Calculated properties

Compound  Case  Functional  Remark  Result
ferroelectric t-PbZr0.5Ti0.5O3(001) (P4mm) between (001)-oriented silver plates with no voltage across them  16 cation planes thick, ending in (Zr,Ti)O2 below and PbO above, ordered alloy, fcc Ag strained to fit the film, single domain, polarized toward the top interface  r2SCAN+rVV10  not checked against measurements; sensitive to the k-mesh  out-of-plane electric field E_z inside the film (negative if antiparallel to P) -2.3 MV/cm
product complex for the gas-phase ligand-exchange reaction InCl3 + SiH2I2 → InCl2I + SiH2ClI  singlet  ωB97X-D3(BJ)  -  length of the In–Cl bond that is cleaved in the reaction 3.97 Å; Mayer bond order of the In–Cl bond broken in the reaction 0.00; length of the Si–I bond that is cleaved in the reaction 4.02 Å; Mayer bond order of the Si–I bond broken in the reaction 0.02; In–I distance (bond formed in the reaction) 2.61 Å; bond order (Mayer) of the In–I bond formed on going from reactants to products 1.04
SiO2/4H-SiC(11-20)  O atom (bonded to 2 Si at 1.62 to 1.63 Å with an angle of 139°; 3.2 Å from the defect's centre; 3.5 Å into the amorphous SiO2 from the other interface) at interstitial C (charge -1; spin moment 1 μB; 4.5 Å into the amorphous SiO2 from the interface) in a stack  r2SCAN ΔSCF on HSE06 geometries  atoms' shifts narrowly missed their lab check; one small model of the interface; the mean of any spin-split line  E_B(O 1s, with defect) − E_B(O 1s, same atom without defect) -0.32 eV
a-InGaZnO (In:Ga:Zn = 1:4:1)  O atom (bonded to 2 Ga and 1 Zn; 3.18 Å from the defect) at an O vacancy (charge +2; the missing O was bonded to 2 Ga and 1 Zn; nearest metals Ga at 2.0 Å, Ga at 2.3 Å, Ga at 2.6 Å, Zn at 2.7 Å and In at 3.4 Å)  DFT-r2SCAN  such values missed their lab check; a learned potential made the glass; includes a lasting rearrangement of the glass  ¹⁷O quadrupolar coupling constant C_Q 6.13 MHz; asymmetry parameter of the nuclear quadrupole interaction 0.62
pristine AlN(10-10)  ordered monolayer of the thiol C2H6S (R-SH → RS* + H*, R = ethyl, H* on a surface anion), 4.32 molecules per nm², 2 per cell  optB88-vdW on rev-vdW-DF2 geometries  this kind of calculation missed its lab check; such changes were mostly too negative  change in work function after coating, taken as the vacuum-level step with band bending neglected -0.50 eV
a Si dangling bond (backed by two Si and one O) near the interface of Al2O3 on Si(001)  0.6 Å into the Si from interface 2, the lower (001) face of Si against Al2O3, total charge 0, reaction: Si-F + H2O → Si-OH + HF  RPBE  one path at one site in one model; an end point may not be fully relaxed; the path dips below its end; not checked against measurements  E_final − [E(isolated neutral passivated site) + E(H2O, gas)] 1.25 eV
bare θ-TaN(0001), ending in Ta  C atom (in C2H6Si; bonded to 3 H and Si, and to Ta of the surface) of reacted SiMe3Cl (split into C2H6Si (on Ta), CH3 (on Ta) and Cl (on Ta)), coverage 1.12 per nm²  r2SCAN+rVV10  the surface is metastable, as it has a lower form; other products may be lower  shortest C–H bond length 1.09 Å; C-H bond length (max) 1.13 Å; C–Si bond length 1.91 Å; C(adsorbate)-Ta(surface) bond distance 2.62 Å; vertical distance above the highest heavy atom of the adsorbate-free surface 2.7 Å
gaseous ZnMeF  name: fluoro(methyl)zinc  G0W0@ωB97X-D3(BJ)//ωB97X-D3(BJ)  -  ionisation energy of occupied level 1, counted from the highest, degenerate levels grouped 11.4 eV
elementary step ZrBr2* → ZrBr* + Br* on the Si-terminated ZrSi2(021) surface, axes c < a < b  -  rev-vdW-DF2  this method puts whole depositions too far uphill  Δ_rE for separately adsorbed species 0.05 eV
substitutionally doped 2H-WSe2 (P63/mmc, O on Se, site fraction 6.25%, N_O = 2.0×10²¹ cm⁻³)  bulk layered crystal, periodic array of neutral dopants, at the undoped r2SCAN+rVV10 lattice, no spin-orbit coupling  TASK on r2SCAN+rVV10 geometries  not checked against measurements  ΔE on doping of the lowest split VBM level -0.631 eV; lowest-sublevel spectral weight of the split valence band edge E_v 10 %; change in energy with doping of the next-to-lowest level arising from valence band edge splitting 0.182 eV; share of the valence-band-edge spectral weight in the second-lowest split level 84 %
Mn substituting for Al at the RuAl(110)/N-terminated TiN(111) coincidence interface  one solute atom per 1.64 nm², matched at 13:21 surface cells, rotated by 11.3°, TiN strained by 1.7% and -1.2%  RPBE  the same calculation in r2SCAN missed its lab check; an idealized interface, with no sites tried inside the TiN  effect of solute on work of separation, per solute atom, Rice-Wang (positive = cohesion-enhancing, negative = embrittling), RuAl-side fracture surface carrying the solute -0.04 eV
corundum (Al2O3)  Pt_Al, net spin 1 μB at charge -4 and 0 μB at charge -5  DD-r2SCAN + one-dimensional multiphonon theory with HSE06 coupling  it has rearranged away from the named sites; one charge is never the lowest (negative U); the same atoms are lower as another defect; an unsure charge correction; one vibration describes it poorly; the repulsion is overstated; such values missed their lab check badly, and real capture can be far faster  direct non-radiative multiphonon capture cross-section for electrons at room temperature, defect initially in charge state -4 2.7e-20 cm²
solid Os3(CO)10H2  molecular crystal, space group P-1, 2 formula units per primitive cell  rev-vdW-DF2  this method missed its lab check on differences between like compounds  zero-point energy contribution to the sublimation enthalpy -4.1 kJ/mol
ferroelectric t-PbZr0.5Ti0.5O3(001) (P4mm) between (001)-oriented rhodium plates with no voltage across them  16 cation planes thick, ending in (Zr,Ti)O2 below and PbO above, ordered alloy, fcc Rh strained to fit the film, single domain  r2SCAN+rVV10  not checked against measurements; the electrode is strained by up to 6.0%; an interface reacted  change in mean electron barrier of both interfaces on polarization reversal (P_up − P_down) 0.41 eV; energy asymmetry between the polar states, E(P_up) − E(P_down) -0.82 J/m^2; top-electrode voltage that equalises the energies of the two polarisation states (to first order) 0.50 V
formation of Al(CH2)(CH3)Cl and CHF3 from Al(CH3)2Cl and CF3 via gas-phase abstraction  -  ωB97X-D3(BJ)  -  C–H bond distance (reacting bond, first reactant) 1.10 Å; Mayer bond order of the first reactant's reacting carbon–hydrogen bond 0.93; atomic charge of Al in the first reactant from Hirshfeld population analysis 0.58 e; Hirshfeld (stockholder) charge on the carbon atom at the site of reaction in the first reactant -0.31 e
the reaction CH3CH2OH* + I* → CH3CH2O* + HI* on Mo(110) precovered with 5.3 I per nm²  1.12 nm² cell  r2SCAN+rVV10//rev-vdW-DF2  not checked against measurements; the layer rearranges into a higher form than its reference, and a lower one may exist  Δ_rE for separately adsorbed species 0.89 eV